Simulation summary

According to HISS, H interstitial in amorphous In-Hf-Zn-O (In:Hf:Zn = 3:1:2) (145-atom sample no. 4) (remark: a learned potential made the glass; the activation energy is too high, to judge by measurements on In-Ga-Zn oxides) has an E_m (long-range, from the deepest site), q = +1 of 1.26 eV.